reaction Ru(chd)(CO)3(g) + AlH(CH3)2(g) → RuAl(s) + 1/2 chd(g) + 1/2 C6H6(g) + 3 CO(g) + 2 CH4(g), chd: 1,3-cyclohexadiene; CCSD(T) with measured sublimation enthalpies and rev-vdW-DF2's formation energy of the solid; reaction enthalpy at 298 K -1.17 eV
reaction Ni(Me-amd)2(g) + 3 chd(g) → Ni(s) + 3 C6H6(g) + 2 C2H4(g) + 4 HCN(g) + 6 H2(g), Me-amd: N,N'-dimethylacetamidinate, chd: 1,3-cyclohexadiene; ωB97M(2) with measured sublimation enthalpies (remark: the same calculation in ωB97M-V missed its lab check); reaction enthalpy at 298 K 5.17 eV
the reaction WH2Cp2(g) + 4 H2(g) → W(s) + 5 C2H4(g); CCSD(T) with measured sublimation enthalpies; reaction enthalpy at 298 K -0.16 eV
reaction Ru(acac)2(CO)2(g) + 1/2 Si2H6(g) → Ru(s) + SiH3OC(CH3)(CHC(CH3)(O))(g) + 7/2 CHCOH(g) + 1/4 O2(g), acac: acetylacetonate; ωB97M-V with measured sublimation enthalpies (remark: this method missed its lab check); reaction enthalpy at 298 K 10.04 eV